gas-phase ion-pair formation e⁻ + CF3CF=CHF → CF3CFCF⁺ (rearranged) + H⁻ + e⁻, parent molecule: (Z)-1,2,3,3,3-pentafluoropropene by r2SCAN-D4//ωB97X-D3(BJ) (remark: not checked against measurements) → thermodynamic threshold energy at 0 K 11.33 eV
gas-phase dissociative ionization e⁻ + ZnMe(nPr) → ZnMe + nPr⁺ (rearranged) + 2 e⁻ by r2SCAN-D4//ωB97X-D3(BJ) (remark: not checked against measurements) → thermodynamic threshold energy at 0 K 9.93 eV
gas-phase DEA process e⁻ + Si(SiH$_{3}$) → Si + SiH$_{3}$⁻ by PBE0-D3(BJ)//ωB97X-D3(BJ) (remark: not checked against measurements) → thermodynamic threshold energy at 0 K 1.20 eV
the gas-phase dissociative ionization e⁻ + InMe2(NH3) → InMe2⁺ + NH3 + 2 e⁻ by CCSD(T)//ωB97X-D3(BJ) (remark: not checked against measurements) → thermodynamic threshold energy at 0 K 6.37 eV
formation of a rearranged P(CF$_{3}$)⁺ ion via e⁻ + PH(CF$_{3}$) → P(CF$_{3}$)⁺ + H + 2e⁻ in the gas phase by CCSD(T)//ωB97X-D3(BJ) (remark: not checked against measurements) → thermodynamic threshold energy at 0 K 11.56 eV
the gas-phase dissociative ionization e⁻ + norbornadiene → C7H7⁺ (SMILES C1=CC2C=C[C]1C2) + H + 2 e⁻, parent molecule: bicyclo[2.2.1]hepta-2,5-diene by PBE0-D3(BJ)//ωB97X-D3(BJ) → thermodynamic threshold energy at 0 K 11.82 eV
the gas-phase dissociative electron attachment e⁻ + SiH3(vinyl) → SiH2(vinyl) + H⁻ by ωB97M-V//ωB97X-D3(BJ) (remark: not checked against measurements) → thermodynamic threshold energy at 0 K 3.09 eV
gas-phase dissociative electron attachment e⁻ + MnMe2 → MnMe⁻ + CH3 by r2SCAN-D4//ωB97X-D3(BJ) (remark: not checked against measurements) → thermodynamic threshold energy at 0 K 1.81 eV
the gas-phase ion-pair formation e⁻ + RhH(OAc)2 → Rh(OAc)2⁺ + H⁻ + e⁻ by PBE0-D3(BJ)//ωB97X-D3(BJ) (remark: not checked against measurements; a ground state's spin is unsure) → thermodynamic threshold energy at 0 K 10.41 eV
gas-phase dissociative electron attachment e⁻ + GaF3(NHMe2) → GaF2(NHMe2)⁻ (as loosely held pieces) + F by PBE0-D3(BJ)//ωB97X-D3(BJ) (remark: not checked against measurements) → thermodynamic threshold energy at 0 K 3.51 eV
gas-phase dissociative ionization e⁻ + IMe → C4H5N2 (SMILES C[N+]1=[C-][N]C=C1) + CH3⁺ + 2 e⁻, parent molecule: 1,3-dimethylimidazol-2-ylidene by B2GP-PLYP-D3(BJ)//ωB97X-D3(BJ) (remark: this method's mean absolute error is over its lab check's limit) → thermodynamic threshold energy at 0 K 12.93 eV
the gas-phase dissociative electron attachment e⁻ + N2O → NO⁻ + N, parent molecule: nitrous oxide by CCSD(T)//ωB97X-D3(BJ) (remark: not checked against measurements) → thermodynamic threshold energy at 0 K 4.78 eV
gas-phase dissociative electron attachment e⁻ + Hf(NMe2)3(NEtMe) → Hf(NMe2)3 + NEtMe⁻ by B2GP-PLYP-D3(BJ)//ωB97X-D3(BJ) (remark: not checked against measurements) → thermodynamic threshold energy at 0 K 3.64 eV
the gas-phase dissociative ionization e⁻ + Si(NH2)(OMe) → Si(NH2) + OCH3⁺ (rearranged) + 2 e⁻ by r2SCAN-D4//ωB97X-D3(BJ) (remark: not checked against measurements) → thermodynamic threshold energy at 0 K 11.77 eV
electron-attachment-induced fragmentation of vapor-phase InCl$_{2}$(OSiH$_{3}$) into InCl(OSiH$_{3}$)⁻ and neutral Cl by B2GP-PLYP-D3(BJ)//ωB97X-D3(BJ) (remark: not checked against measurements) → thermodynamic threshold energy at 0 K 0.30 eV
gas-phase dissociative ionization e⁻ + Si(NMe2)2(OiPr) → Si(NMe2)2⁺ + OiPr + 2 e⁻ by ωB97M-V//ωB97X-D3(BJ) (remark: not checked against measurements) → thermodynamic threshold energy at 0 K 10.40 eV
electron-induced loss of a singly charged chlorine cation from gas-phase YCl$_{3}$(PH$_{3}$) leaving neutral YCl$_{2}$(PH$_{3}$) and 2 free electrons by CCSD(T)//ωB97X-D3(BJ) (remark: not checked against measurements) → thermodynamic threshold energy at 0 K 18.74 eV
gas-phase dissociative electron attachment e⁻ + SnCl2(OMe2) → SnCl2⁻ + Me2O by PBE0-D3(BJ)//ωB97X-D3(BJ) (remark: not checked against measurements) → thermodynamic threshold energy at 0 K -0.91 eV
gas-phase dissociative electron attachment e⁻ + Ir(NMe2) → Ir + NMe2⁻ by PBE0-D3(BJ)//ωB97X-D3(BJ) (remark: not checked against measurements) → thermodynamic threshold energy at 0 K 2.32 eV
electron-induced loss of a singly charged chlorine cation from gas-phase WOCl$_{4}$ leaving neutral WOCl$_{3}$ and 2 free electrons by B2GP-PLYP-D3(BJ)//ωB97X-D3(BJ) (remark: not checked against measurements) → thermodynamic threshold energy at 0 K 15.92 eV
electron-induced loss of a singly charged oxygen cation from gas-phase SiO(OH) leaving neutral Si(OH) and 2 free electrons by PBE0-D3(BJ)//ωB97X-D3(BJ) (remark: not checked against measurements) → thermodynamic threshold energy at 0 K 19.41 eV
electron-induced loss of a singly charged fluorine cation from gas-phase RuO$_{2}$F leaving neutral RuO$_{2}$ and 2 free electrons by B2GP-PLYP-D3(BJ)//ωB97X-D3(BJ) (remark: not checked against measurements) → thermodynamic threshold energy at 0 K 21.53 eV
ionizing collision of an electron with a free SBr molecule yielding S + Br⁺ + 2e by PBE0-D3(BJ)//ωB97X-D3(BJ) (remark: not checked against measurements) → thermodynamic threshold energy at 0 K 14.39 eV
gas-phase dissociative electron attachment e⁻ + Al(nPr)Cl → Al(nPr) + Cl⁻ by ωB97M-V//ωB97X-D3(BJ) (remark: not checked against measurements) → thermodynamic threshold energy at 0 K 0.02 eV
gas-phase dissociative ionization e⁻ + ZrCl2(OiPr) → ZrCl(OiPr)⁺ + Cl + 2 e⁻ by PBE0-D3(BJ)//ωB97X-D3(BJ) (remark: not checked against measurements) → thermodynamic threshold energy at 0 K 11.61 eV
gas-phase dissociative electron attachment e⁻ + guan → CH3CHNC(N(CH3)2)NCH(CH3)2 + CH3⁻, parent molecule: the neutral radical of the N,N'-diisopropyl-2-dimethylamidoguanidinato ligand by r2SCAN-D4//ωB97X-D3(BJ) (remark: not checked against measurements) → thermodynamic threshold energy at 0 K 1.01 eV
gas-phase dissociative electron attachment e⁻ + Te(SiMe3)Cl → Te(SiMe3)⁻ + Cl by PBE0-D3(BJ)//ωB97X-D3(BJ) (remark: not checked against measurements) → thermodynamic threshold energy at 0 K 0.51 eV
gas-phase dissociative ionization e⁻ + Hnacnac → nacnac + H⁺ + 2 e⁻, parent molecule: N,N'-dimethyl-2,4-pentanediimine (enamine), nacnac: the neutral radical of the N,N'-dimethyl-2,4-pentanediiminato ligand by r2SCAN-D4//ωB97X-D3(BJ) → thermodynamic threshold energy at 0 K 17.34 eV
gas-phase electron-impact dissociative ionization e + WSCl$_{3}$ → WSCl$_{2}$⁺ + Cl + 2e by B2GP-PLYP-D3(BJ)//ωB97X-D3(BJ) (remark: not checked against measurements) → thermodynamic threshold energy at 0 K 12.13 eV
gas-phase dissociative ionization e⁻ + PtMe(cod) → Pt(cod) + CH3⁺ + 2 e⁻, cod: 1,5-cyclooctadiene by r2SCAN-D4//ωB97X-D3(BJ) (remark: not checked against measurements) → thermodynamic threshold energy at 0 K 12.89 eV
gas-phase dissociative ionization e⁻ + Hmmp → CH3OCHC(CH3)2OH + H⁺ + 2 e⁻, parent molecule: 1-methoxy-2-methyl-2-propanol by ωB97M-V//ωB97X-D3(BJ) → thermodynamic threshold energy at 0 K 17.52 eV
the gas-phase dissociative ionization e⁻ + PtHMe3 → PtHMe2⁺ + CH3 + 2 e⁻ by CCSD(T)//ωB97X-D3(BJ) (remark: not checked against measurements) → thermodynamic threshold energy at 0 K 8.72 eV